ZrNbC2 [No. 194], anion: C | DFT-r2SCAN | reaction energy for hydrolysis to CH4: -2.41 eV per H₂O